Computed values

| formula | space group | system | method | remark | result |
|---|---|---|---|---|---|
| AlMe2Cl adsorbed on α-quartz SiO2(10-10) with 7.6 vicinal silanols per nm² | - | coverage 0.76 per nm², intact | r²SCAN+rVV10 | this method missed its lab check; counts from the monomer, though the vapour can be largely dimers | adsorption energy (negative if bound) -1.43 eV |
| wurtzite aluminum nitride | - | Bi-on-Al substitution | r2SCAN | - | unpaired electrons (charge +2) 0.0; unpaired electrons (charge +1) 1; unpaired electrons (charge 0) 0.0; unpaired electrons (charge -1) 1; unpaired electrons (charge -2) 0.0; local moment on the Bi atom (charge +1, in its PAW sphere) 0.06 μB |
| gas-phase dissociative ionization e⁻ + Si2Me6 → SiMe3⁺ + SiMe3 + 2 e⁻ | - | - | CCSD(T)//ωB97X-D3(BJ) | not checked against measurements | thermochemical threshold energy at 0 K 9.70 eV |
| sulfur impurity at the CSL Σ9 (221)[1-10] symmetric tilt boundary in fcc copper | - | one impurity atom per 0.77 nm² | r2SCAN | this method missed its lab check | segregation energy from a substitutional site in bulk Cu (negative if bound) (most stable site) -0.75 eV |
| bare C54-phase TiSi<sub>2</sub>(001) | - | Pt atom (bonded to 4 C, and to 2 Si of the surface) of intact adsorbed Pt(MeCp)Me3, coverage = 0.64/nm2 | RPBE ΔSCF on r²SCAN+rVV10 geometries | its lab check passed, but had no case like this; the thin slab distorts; the surface is metastable, as it has a lower form; partly dissociated, with a bond stretched by over 18%; its calibration, in a metal, may not carry over; at best metastable, as a reacted form is lower; less sure for a transition metal in a compound | core-level Pt 4f7/2 binding energy (from the Fermi level, calibrated to one measured line) 72.97 eV |
| amorphous HfO<sub>2</sub> with 6.7 OH groups/nm² | - | surface Hf atom (bonded to 7 O; 2.5 Å below the adsorbate-free surface's top heavy atom) beside reacted HCl (split into Cl (on Hf) and H (on O)), coverage = 0.84/nm2 | HSE06 ΔSCF on r²SCAN+rVV10 geometries | its lab check passed, but had no case like this; one small patch, and a learned potential made the glass; its calibration, in a metal, may not carry over; other products may be lower; less sure for a transition metal in a compound | core-level Hf 4f7/2 binding energy (from the vacuum level of the adsorbate-free surface, calibrated to one measured line) 21.17 eV |
| Cu interstitial in a-GeO<sub>2</sub> | - | charge state +1, averaged over cells | r2SCAN | not checked against measurements; a learned potential made the glass | barrier to migrate 10 Å from its lowest site 0.77 eV |
| BH<sub>2</sub>OC(CH<sub>3</sub>)(CHC(CH<sub>3</sub>)(O)) adsorbed on the Co (0001) facet | - | - | rev-vdW-DF2 | - | zero-point energy change on adsorption -0.15 eV; net Bader charge on the adsorbate -1.10 e; work function change on adsorption (one adsorbate per 0.85 nm²) -0.96 eV; highest harmonic wavenumber of the adsorbate 3070 cm-1 |
| gaseous AlHMeCl | - | name: chlorohydrido(methyl)aluminium | ωB97M-V//ωB97X-D3(BJ) | - | change in the cation's energy on relaxing from the neutral's geometry -0.69 eV |
| layered hexagonal (held flat) AlN with Sc on 16.7% of the cation sites, with the dopants filling whole columns along c | - | stress-free, Al40Sc8N48 cell | LDA | not checked against measurements | energy relative to the wurtzite phase 120.6 meV per formula unit |
| Mo(110) with adsorbed Mo(PF<sub>2</sub>)(PF<sub>3</sub>) | - | - | rev-vdW-DF2 | some starts fell apart, so it may be short-lived | shortest bond from adsorbate Mo to surface Mo 2.48 Å; shortest bond from adsorbate P to surface Mo 2.28 Å; shortest bond from adsorbate F to surface Mo 2.30 Å; longest Mo-P bond length within the adsorbate 2.90 Å; longest F-P bond length within the adsorbate 1.75 Å; Mo-F bond length within the adsorbate 2.26 Å |
| bare cubic TaN(100), distorted versus amorphous SiO2 with 4.1 OH per nm² | - | initial uptake of methoxo(methyl)bis(methylcyclopentadienyl)hafnium with no inhibitor, precursor partial pressure 10 Pa | transition-state theory on r²SCAN+rVV10 (no better than guessing on published processes) | this method missed its lab check on sticking probabilities; first steps on ideal surfaces, not a film's selectivity; one patch of a glass that a learned potential made; the reference surface relaxed to a lower form; the slab has a lower form; this approach missed its lab check on selectivity; uptake on TaN(100) may be too high | log10 of the uptake rate on TaN(100) over that on SiO2 (150 °C) 0.1; log10 of the uptake rate on TaN(100) over that on SiO2 (250 °C) 0.8; log10 of the uptake rate on TaN(100) over that on SiO2 (350 °C) 1.5 |
| splitting of chemisorbed C<sub>2</sub>H<sub>4</sub> into adsorbed CH<sub>2</sub>CH and a hydrogen adatom on Si-terminated MoSi<sub>2</sub>(112) with the tetragonal structure | - | - | optB88-vdW//rev-vdW-DF2 | not checked against measurements | reaction energy (each species adsorbed separately) 0.11 eV |
| gaseous IrCl(CO) | - | name: carbonylchloroiridium | ωB97X-D3(BJ) | - | zero-point energy 0.251 eV; lowest harmonic wavenumber 51 cm-1; highest harmonic wavenumber 2159 cm-1 |
| bare rutile SnO2(110) | - | recoil ejection of O from the surface, O knocked outward at 0° to the surface normal, no atom higher, 2 O-Sn bonds to the substrate, 1.29 nm² supercell at 0 K | PBEsol on r²SCAN geometries | not checked against measurements; not converged with the k-mesh | frozen-atom removal energy (to take neutral O far away with every atom frozen) 5.63 eV |
| oxygen vacancy in amorphous indium–gallium oxide (In:Ga atomic ratio 1:1) | - | model 3 (180 atoms/cell), Fermi level at E<sub>C</sub>, reservoir ½O<sub>2</sub> | HISS | a learned potential made the glass; not checked against measurements; the highest saddle's energy is only estimated; corrected for the glass's own relaxation | lowest formation energy plus long-range migration barrier (charge +2) 4.56 eV |
| isolated neutral Kr–Cd atom pair | - | energetically lowest electronic state obtained | scalar-relativistic r²SCAN | - | highest occupied orbital energy (3.5 Å apart) -5.68 eV |
| self-trapped hole center in the peroxide configuration (q = +2) in amorphous In-Ga-Zn oxide (3:1:2 cation ratio) | - | in a few-Å radius around an O site at the VB edge, original nearest neighbors Zn 1.96 Å, In 2.05 Å, In 2.07 Å | HISS | a learned potential made the glass; not checked against measurements, and a related check on crystals missed; one site in one model | transition level below conduction band (+2/0) 1.86 eV; transition level above valence band (+2/0) 1.19 eV |
| gaseous triethylarsine (AsEt3) | - | As atom (bonded to 3 C), isolated molecule | PBEsol ΔSCF on r²SCAN+rVV10 geometries | its lab check passed, but lacked some of these elements; its calibration, in a metal, may not carry over | core-level As 3d5/2 binding energy (from the vacuum level, calibrated to one measured line) 47.24 eV |
| subsurface interstitial Si under the Rh(111) surface | - | 1.8 Si atoms/nm², most stable site 2.15 to 4.3 Å deep | RPBE on rescaled rev-vdW-DF2 geometries | the same calculation in rev-vdW-DF2 missed its lab check on pure metals; metastable, as a structure with a displaced host atom lies lower | absorption energy (Si taken from solid Si, negative if exothermic) 1.24 eV; energy relative to Si on the surface 2.38 eV |
| beta-Si<sub>3</sub>N<sub>4</sub> | - | interstitial Fe atom (Fe<sub>i</sub>), total magnetic moment 2 μB for q = 0 and 3 μB for q = -1, metastable configuration at q = 0 | DD-r²SCAN | a lower electronic state was found; from an extrapolated curve; such barriers missed their lab check, and real ones can be far lower | classical capture barrier from the configuration-coordinate curves (hole capture at charge -1) 2.26 eV |
| gaseous RhF5 | - | name: rhodium pentafluoride | B2GP-PLYP-D3(BJ)//ωB97X-D3(BJ) | the singlet is spin-contaminated, so the true gap is probably about twice this | electronic energy of the singlet relative to the triplet 0.22 eV |
| isolated neutral Nb–Tc atom pair | - | lowest unrestricted SCF solution located | scalar-relativistic PBE0 | unlike r2SCAN's | net number of unpaired spins (0.5 Å apart) 0.00; net number of unpaired spins (0.7 Å apart) 0.00 |
| tetragonal Pt<sub>5</sub>GaP | No. 123 | r²SCAN geometry | r2SCAN | the lattice has imaginary phonons at 295 K in one or more functionals | mean Fermi velocity 6.77 ×10⁵ m/s |
| first activated complex in the rupture of the Ge-Si bond of the SiGe model cluster GeH(OH)<sub>2</sub>-SiH<sub>3</sub> by H2O in aqueous medium | - | 3 further explicit waters, in pure water, direct path with no adduct; at this point: Ge-O forms, Ge-Si breaks and H transfer | ωB97M-V/SMD//B3LYP-D4 | - | Ge-Si Wiberg bond order (bond to the leaving group) 0.13; intrinsic atomic orbital charge on the central Ge 1.46 e; intrinsic atomic orbital charge on the leaving Si -0.28 e; Ge-O Wiberg bond order (forming bond) 0.71 |
| underdense amorphous InGaZnO<sub>4</sub> of density 4.75 g/cm³ | - | Ga atom (bonded to 4 O; 3.74 Å from the defect) at an O vacancy holding two H (charge +2; as one H on metal and a hydroxyl; the missing O was bonded to 1 In, 1 Ga and 1 Zn; nearest metals Ga at 1.8 Å, In at 2.1 Å, Zn at 2.6 Å, Ga at 3.1 Å and Zn at 3.8 Å) | r2SCAN | such values missed their lab check; a learned potential made the glass | quadrupole coupling C_Q of ⁷¹Ga -22.2 MHz; field-gradient asymmetry η 0.87 |
| orthorhombic Al<sub>2</sub>Ti | No. 65 | a < b setting | PBEsol | not checked against measurements | Schottky defect formation energy per formula unit (defects far apart) 4.96 eV; antisite pair formation energy (defects far apart) 2.23 eV; Al Frenkel pair formation energy (defects far apart) 5.68 eV; Ti Frenkel pair formation energy (defects far apart) 5.65 eV |
| MFM capacitor at V = 0 (film: Pca21 Hf<sub>0.5</sub>Zr<sub>0.5</sub>O<sub>2</sub> (001), both electrodes: TiN (111) with Ti termination) | - | single-domain ordered alloy with 8 cation layers, abrupt contacts to rock-salt TiN strained to the film's lattice, zero of polarization at cubic fluorite, polarized away from the top contact, where 1/2 N is added per outermost cation | r²SCAN+rVV10 | not checked against measurements; the film became distorted at an interface; the reference film became distorted at an interface; includes any change in the interface's reconstruction | energy change from the stoichiometric interface (relative to N2 at 0 K, uncorrected) -3.85 eV per N added |
| aqueous cleavage of the Si-C bond of Si(OH)3-C≡CH (a cluster model of a low-k film, as made or after a plasma) by HF | - | plus 3 explicit H2O, etchant conc. 1 M, proceeding associatively | LC-ωPBE-D3(BJ)/SMD//B3LYP-D4 | this method missed its lab check | Gibbs energy of the reactant complex relative to the separated reactants (25 °C) 16.6 kJ/mol; Gibbs energy of the first transition state relative to the separated reactants (Si-F forms and 2 H transfers, 25 °C) 54.9 kJ/mol; Gibbs energy of the intermediate relative to the separated reactants (adduct, 25 °C) 35.7 kJ/mol; Gibbs energy of the second transition state relative to the separated reactants (Si-C breaks and 2 H transfers, 25 °C) 92.7 kJ/mol; Gibbs energy of the product complex relative to the separated reactants (25 °C) -63.8 kJ/mol |
| formation of SiH<sub>3</sub>F and SiH<sub>3</sub>(OH) from HF and SiH<sub>3</sub>(OSiH<sub>3</sub>) in aqueous solution | - | un-ionized molecules at 1 M in pure water, without explicit solvation | ωB97M-V/C-PCM//B3LYP-D4 | checked against only a few measurements | Gibbs energy of reaction at 25 °C -22.6 kJ/mol |
| hexagonal TaSi<sub>2</sub> | No. 180 | off-center substitutional Si at the Ta site | r²SCAN + defect scattering theory | not checked against measurements | residual resistivity in the dilute limit (averaged over directions) 60.7 μΩ cm per at.%; residual resistivity in the dilute limit (along a) 75.4 μΩ cm per at.%; residual resistivity in the dilute limit (along c) 31.5 μΩ cm per at.% |
| decomposition of adsorbed SiH<sub>3</sub>Br to adsorbed SiH<sub>3</sub> and adsorbed Br on silicon-terminated TiSi(210) (indexed with b < c < a) | - | - | rev-vdW-DF2 | this method missed its lab check; it probably has a faster way to split | activation barrier from the adsorbed reactant 0.02 eV; energy of the transition state relative to the gas-phase reactant -1.59 eV |